Calculated properties

Compound  System  Method  Remark  Result
single germanium vacancy near the boundary between SiO₂ and (001) Si₀.₇₅Ge₀.₂₅ pseudomorphically strained to silicon  in the Si₀.₇₅Ge₀.₂₅, 4.7 Å away from interface 2, site bonded to 1 germanium and 3 silicon atoms  HSE06  one site in one model; this method missed its lab check  isotropic hyperfine coupling constant A_iso of the 29Si nucleus with the most spin density, charge state +1 -276.3 MHz
amorphous In-Ga-O with In:Ga = 1:5  O atom (bonded to 3 Ga; 2.19 Å from the defect) at an O vacancy (charge +2; the missing O was bonded to 3 Ga; nearest metals Ga at 2.0 Å, Ga at 2.0 Å, Ga at 2.3 Å, Ga at 2.8 Å and Ga at 3.0 Å)  HSE06 on r2SCAN geometries  such values missed their lab check; a learned potential made the glass  C_Q(¹⁷O) -4.64 MHz